compound & symmetry & system & functional & result \\
\hline
Cr$_5$O$_{12}$ & R-3, no. 148 & temperature: 300 & r2SCAN+U & four-phonon contribution to the total scattering rate of heat-carrying phonons at 300 K (BTE, r2SCAN+U) 30.0 %; mean free path at which the normalized cumulative κ$_{ph}$ reaches 0.5 at 300 K in r²SCAN+U BTE calculations 1.3 nm \\
TaMg$_2$LaN$_4$ & I-42m, no. 121 & - & r²SCAN & electronic contribution to the dielectric constant from r2SCAN 6.12 \\
potassium ferrate(V) & P2$_1$2$_1$2$_1$, no. 19 & - & r2SCAN+U & maximum local magnetic moment 2.33 Bohr magnetons; J$_s$ 0.26 T; ferromagnetic stabilization energy relative to the lowest competing magnetic order 2 meV per magnetic atom \\
TlIn3Te3 & Pnnm & temperature: 300 & r2SCAN+rVV10 & largest eigenvalue of κ$_{lat}$ (r2SCAN, phonon BTE, T = 300 K) 0.91 W m-1 K-1; isotopically pure average lattice thermal conductivity at 300 K (r2SCAN, BTE) 0.68 W m-1 K-1; fractional four-phonon contribution to the inverse lifetime of heat-carrying phonons at 300 K from Boltzmann transport theory at the r2SCAN level 13.4 %; κ-weighted median phonon MFP (r2SCAN, BTE, 300 K) 35.2 nm; κ$_{ph}$,a (300 K, r2SCAN BTE) 0.47 W m-1 K-1; κ$_L$ along b at 300 K (r2SCAN, phonon BTE) 0.64 W m-1 K-1 \\
Ac2CuO4 & I4/mmm & - & r2SCAN+U & volume 15.8 A^3/atom \\
PtPd$_2$Zr & Cmcm, no. 63 & - & r²SCAN & formation energy per atom -0.94 eV atom⁻¹ \\
Mg$_2$YSbO$_6$ & C2/m, no. 12 & - & HSE06 & calculated min. direct gap 5.34 eV; calculated band gap including spin-orbit coupling 5.21 eV \\
Mn6TeO12 & R-3 & (0001) surface & r²SCAN & γ$_{surf}$ 0.37 J m-2 \\